crystal	symmetry	case	theory	remark	result	observed
chalcostibite copper antimony disulfide	-	Si incorporated on the S sublattice (Si_S) (3-fold site), 1 in 16	DFT (r2SCAN)	-	lattice constant a 6.116 Å; lattice constant b 3.753 Å; lattice constant c 14.60 Å; mean distance from the doped site to its 3 nearest neighbours 2.433 Å; change in volume per atom -0.283 %	-
Pt2ZnGe2	-	film with its surfaces parallel to the (11-20) planes, about 9 Å thick (on the ordered crystal's own axes)	DFT (PBEsol)	-	lattice constant a 5.165 Å; lattice constant b 7.463 Å; mean distance to the nearest neighbour 2.534 Å; height between the outermost atoms 6.630 Å	-
TaRu3Ge2	-	film with its surfaces parallel to the (101) planes, about 11 Å thick (on the ordered crystal's own axes)	DFT (PBEsol)	-	lattice constant a 2.994 Å; lattice constant b 9.906 Å; mean distance to the nearest neighbour 2.533 Å; height between the outermost atoms 10.63 Å	-
RuAlO4	P21/c	S substituting for O (next to 2 Al and 1 Ru), 1 in 24	DFT (r2SCAN)	doubtful	lattice constant a 5.421 Å; lattice constant b 4.532 Å; lattice constant c 5.426 Å; mean distance from the doped site to its 3 nearest neighbours 2.190 Å; change in volume per atom 2.643 %	-
Cs2KIrBr6	Fm-3m	-	DFT (r2SCAN)	-	lattice constant a 11.22 Å	-
silver aluminum sulfide	Pna2_1	-	hybrid DFT (HSE06)	-	lattice constant a 6.627 Å; lattice constant b 8.033 Å; lattice constant c 6.459 Å; density 3.844 g/cm³; mean distance to the nearest neighbour 2.329 Å; shortest distance between two atoms 2.250 Å	AgAlS2 (chalcopyrite, I-42d): density 3.94 g/cm³
Hf3ZrN	Pm-3m	C substituting for N, 1 in 8	DFT (r2SCAN)	-	lattice constant a 4.517 Å; mean distance from the doped site to its 6 nearest neighbours 2.280 Å; change in volume per atom 0.510 %	-
Sr2LaInTe4	P2/m	Sb incorporated on the Te sublattice (Sb_Te) (next to 2 In, 1 La and 3 Sr), 1 in 16	DFT (r2SCAN)	-	lattice constant a 8.037 Å; lattice constant b 4.689 Å; lattice constant c 8.279 Å; mean distance from the doped site to its 6 nearest neighbours 3.231 Å; change in volume per atom -0.899 %	-